[PBE+D3(BJ)] TaSnTe4 (tantalum tin telluride) in P2/m, no. 10, 2D slab, 2L: work function Φ = 4.94 eV